Simulation summary

r2SCAN gives Zr<sub>3</sub>SnC (Cmcm, orthorhombic) a magnetization M of 0.0 μB/atom.
r2SCAN gives Co<sub>4</sub>Ga<sub>3</sub>Ge(110) (P4/mmm, tetragonal) a workfunction of 4.8 eV.
rev-vdW-DF2 gives hexagonal GaTe a theoretical density of 5.30 g/cm3 and a formation energy ΔE<sub>cp</sub> relative to the most competing phases of 7 meV per atom. In the lab, GaTe (monoclinic, C2/m) shows a density of 5.44 g/cm³.
r2SCAN gives Hf<sub>3</sub>TiN<sub>4</sub> (R-3m, rhombohedral) a magnetization M of 0.0 μB/atom.
BEEF-vdW, on RPBE's structures gives the (001) surface of Pt7InSi2 (I4/mmm) a CO adsorption energy (BEEF-vdW) of -1.31 eV.
r2SCAN predicts that the (001) surface of BaPd2S4 (P21/m) (remark: may be polar) has a specific surface energy of 0.7 J m-2.
r²SCAN+rVV10 gives ScWOs (Imma, orthorhombic) an equilibrium crystal shape (ECS) elongation of 1.04, a flatness of the equilibrium crystal habit of 1.01, a fraction of the Wulff shape covered by the predominant {hkl} family of 24 %, a Wulff-averaged surface energy of 2.979 J m-2, a formation energy ΔE<sub>f</sub> for a 5 nm crystallite of 0.153 eV atom⁻¹ and a sphericity of the Wulff shape of 0.97.
r²SCAN, from the elastic constants gives Zr5Sb4 (P63/mcm) a longitudinal elastic wave velocity of the polycrystalline aggregate of 4.81 km/s, a polycrystalline shear wave velocity v<sub>s</sub> of 2.55 km/s and a Debye characteristic temperature from elastic data of 300 K.
r²SCAN+U predicts that Sr<sub>16</sub>Co<sub>7</sub>MnTe<sub>8</sub>O<sub>48</sub> (P-1, triclinic) has a ΔE<sub>f</sub> of -2.3 eV atom⁻¹.
r²SCAN+rVV10, without spin-orbit coupling, over all directions gives Ba<sub>2</sub>MgTi<sub>3</sub>O<sub>9</sub> (P4/mmm, tetragonal) an average electron effective mass of 0.70 m₀.
r²SCAN+rVV10 gives Bi<sub>2</sub>InTe<sub>4</sub> (R-3m, rhombohedral) a V/N of 33 Å^3/atom.
r2SCAN predicts that the (0001) surface of Zr3AlC2 MAX phase (P63/mmc) has a CO adsorption energy using the regularized-restored SCAN (r²SCAN) functional of -3.283 eV.